Calculations on AgRuO3 (R-3, rhombohedral) with DFT (r2SCAN) yield a mean on site force constant (Ag) of 59 N/m, a mean on site force constant (Ru) of 488 N/m and a mean on site force constant (O) of 184 N/m. Calculations on MnCoRhGa (F-43m, cubic) with DFT (r2SCAN) yield a mean on site force constant (Mn) of 164 N/m, a mean on site force constant (Co) of 130 N/m, a mean on site force constant (Rh) of 183 N/m and a mean on site force constant (Ga) of 143 N/m. Calculations on FeB-type YNi (Pnma) with DFT (r2SCAN) yield a mean on site force constant (Y) of 87 N/m and a mean on site force constant (Ni) of 66 N/m. Calculations on hexagonal TaSi2 with DFT (r2SCAN) yield a mean on site force constant (Ta) of 299 N/m and a mean on site force constant (Si) of 169 N/m. With r²SCAN+rVV10, we obtain for BaSnS3 (Pnma, orthorhombic) a mean on site force constant (Ba) of 78 N/m, a mean on site force constant (Sn) of 162 N/m and a mean on site force constant (S) of 103 N/m. With r²SCAN+U, we obtain for Ca3MnO4 (C2/m, monoclinic) a mean on site force constant (Ca) of 163 N/m, a mean on site force constant (Mn) of 92 N/m and a mean on site force constant (O) of 123 N/m. With DFT (r2SCAN), we obtain for Ca2ZnP2 (Cmc21, orthorhombic) a mean on site force constant (Ca) of 86 N/m, a mean on site force constant (Zn) of 87 N/m and a mean on site force constant (P) of 116 N/m. With DFT (r2SCAN), we obtain for Ta5W3 (P4/mmm, tetragonal) a mean on site force constant (Ta) of 224 N/m and a mean on site force constant (W) of 240 N/m. Calculations on SrAl2Ge2O8 (P-3, trigonal) with DFT (r2SCAN) yield a mean on site force constant (Sr) of 93 N/m, a mean on site force constant (Al) of 466 N/m, a mean on site force constant (Ge) of 633 N/m and a mean on site force constant (O) of 299 N/m. With DFT (r2SCAN), we obtain for Dy3S2Cl5 (Pnma) a mean on site force constant (Dy) of 134 N/m, a mean on site force constant (S) of 130 N/m and a mean on site force constant (Cl) of 68 N/m. Calculations on HfCrSi (Pnma, orthorhombic) with DFT (r2SCAN) yield a mean on site force constant (Hf) of 189 N/m, a mean on site force constant (Cr) of 156 N/m and a mean on site force constant (Si) of 196 N/m. With DFT (r2SCAN), we obtain for LaSF (P63/mmc, hexagonal) a mean on site force constant (La) of 145 N/m, a mean on site force constant (S) of 84 N/m and a mean on site force constant (F) of 95 N/m. Calculations on Nd3UO6Cl3 (P63/m) with DFT (r2SCAN) yield a mean on site force constant (Nd) of 149 N/m, a mean on site force constant (U) of 571 N/m, a mean on site force constant (O) of 169 N/m and a mean on site force constant (Cl) of 65 N/m. Calculations on delafossite CuGaO2 (R-3m, rhombohedral) with DFT (r2SCAN) yield a mean on site force constant (Cu) of 169 N/m, a mean on site force constant (Ga) of 283 N/m and a mean on site force constant (O) of 253 N/m. With DFT (r2SCAN), we obtain for Ge2ON2 (Imm2, orthorhombic) a mean on site force constant (Ge) of 510 N/m, a mean on site force constant (O) of 292 N/m and a mean on site force constant (N) of 379 N/m. With DFT (r2SCAN), we obtain for NiAs-type CuSn (P63/mmc, hexagonal) a mean on site force constant (Cu) of 93 N/m and a mean on site force constant (Sn) of 91 N/m. With DFT (r2SCAN), we obtain for Zr4O5N2 (I4cm, tetragonal) a mean on site force constant (Zr) of 308 N/m, a mean on site force constant (O) of 207 N/m and a mean on site force constant (N) of 253 N/m. With DFT (r2SCAN), we obtain for LuBiO3 (Pnma, orthorhombic) a mean on site force constant (Lu) of 213 N/m, a mean on site force constant (Bi) of 210 N/m and a mean on site force constant (O) of 138 N/m. With r²SCAN+rVV10, we obtain for TlSmTe2 (R-3m, rhombohedral) a mean on site force constant (Tl) of 25 N/m, a mean on site force constant (Sm) of 92 N/m and a mean on site force constant (Te) of 70 N/m. With r²SCAN+U, we obtain for Ba2NdMoO6 (P-1) a mean on site force constant (Ba) of 86 N/m, a mean on site force constant (Nd) of 237 N/m, a mean on site force constant (Mo) of 446 N/m and a mean on site force constant (O) of 149 N/m. Calculations on M'-YTaO4 (P2/c, monoclinic) with DFT (r2SCAN) yield a mean on site force constant (Y) of 218 N/m, a mean on site force constant (Ta) of 591 N/m and a mean on site force constant (O) of 232 N/m. Calculations on NiPO4 (Pnma, orthorhombic) with r²SCAN+U yield a mean on site force constant (Ni) of 271 N/m, a mean on site force constant (P) of 790 N/m and a mean on site force constant (O) of 311 N/m. With r²SCAN+U, we obtain for La2ZnNiO6 (R-3, rhombohedral) a mean on site force constant (La) of 169 N/m, a mean on site force constant (Zn) of 184 N/m, a mean on site force constant (Ni) of 533 N/m and a mean on site force constant (O) of 168 N/m. Calculations on Mn2FeCr3O8 (R-3m, rhombohedral) with r²SCAN+U yield a mean on site force constant (Mn) of 176 N/m, a mean on site force constant (Fe) of 240 N/m, a mean on site force constant (Cr) of 356 N/m and a mean on site force constant (O) of 219 N/m. With r²SCAN+U, we obtain for cotunnite-type MnF2 (Pnma, orthorhombic) a mean on site force constant (Mn) of 130 N/m and a mean on site force constant (F) of 98 N/m. Calculations on Ca3MoO6 (R-3) with DFT (r2SCAN) yield a mean on site force constant (Ca) of 149 N/m, a mean on site force constant (Mo) of 534 N/m and a mean on site force constant (O) of 189 N/m. Calculations on Sr5SeS4 (C2/m, monoclinic) with r²SCAN+rVV10 yield a mean on site force constant (Sr) of 85 N/m, a mean on site force constant (Se) of 86 N/m and a mean on site force constant (S) of 79 N/m. Calculations on SrGa4O7 (C2/c) with DFT (r2SCAN) yield a mean on site force constant (Sr) of 115 N/m, a mean on site force constant (Ga) of 381 N/m and a mean on site force constant (O) of 253 N/m. With r²SCAN+U+rVV10, we obtain for NiCo5O12 (P-1, triclinic) a mean on site force constant (Ni) of 598 N/m, a mean on site force constant (Co) of 536 N/m and a mean on site force constant (O) of 265 N/m. Calculations on Ag3(SeO4)F (P-43m, cubic) with DFT (r2SCAN) yield a mean on site force constant (Ag) of 42 N/m, a mean on site force constant (Se) of 860 N/m, a mean on site force constant (O) of 229 N/m and a mean on site force constant (F) of 39 N/m. Calculations on Zn2TiF8 (C2/m, monoclinic) with DFT (r2SCAN) yield a mean on site force constant (Zn) of 160 N/m, a mean on site force constant (Ti) of 486 N/m and a mean on site force constant (F) of 128 N/m. Calculations on TlPd3O4 (Fm-3m, cubic) with DFT (r2SCAN) yield a mean on site force constant (Tl) of 108 N/m, a mean on site force constant (Pd) of 343 N/m and a mean on site force constant (O) of 254 N/m.